Calculated properties

FeCrVO7 (Pm, No. 6) by PBE => magnetic moment per atom 0.00 μ_B/atom
orthorhombic CsPbCl3 (Pnma) by PBE => formation energy -1.57 eV atom⁻¹
Cs2BaI4 (Cc, No. 9) by PBEsol, harmonic => lowest Γ-point optical phonon frequency (PBEsol, negative if imaginary) 20 cm⁻¹, PBEsol maximum zone-center phonon frequency without the nonanalytic term 96 cm⁻¹, lowest phonon frequency at cell-doubling q-points (PBEsol, negative if imaginary) 12 cm⁻¹, most negative imaginary-mode wavenumber calculated with the PBEsol functional (0 if none) 0 cm⁻¹, PBEsol highest phonon frequency ω_max 114 cm⁻¹, average phonon wavenumber in GGA-PBEsol 58 cm⁻¹
RbCuPd2S4 (C2/m, No. 12) by r²SCAN => magnetic moment per atom 0.00 μ_B/atom
Na4BaO3 (Imm2) by r²SCAN => formation energy -1.61 eV atom⁻¹
Cs2AgBiF6 (Fm-3m) by r²SCAN+rVV10, harmonic => min ω_opt(Γ) (r2SCAN, < 0 if imaginary) -21 cm⁻¹, r2SCAN wavenumber of the highest optical mode at Γ excluding the non-analytical term 468 cm⁻¹, r2SCAN minimum phonon frequency ω_min over cell-doubling modes (< 0 if imaginary) 15 cm⁻¹, largest imaginary phonon frequency (r2SCAN, given as negative, 0 if none) -21 cm⁻¹, max. phonon freq. (r2SCAN) 468 cm⁻¹, octahedral rotation mode frequency (r2SCAN, negative means imaginary) -21 cm⁻¹
Y(OH)2Cl (P21/m, No. 11) by r²SCAN => ε_∞ (r2SCAN) 3.32
Ni3SnN (Pm-3m, No. 221) by r²SCAN+rVV10 => formation energy -0.05 eV atom⁻¹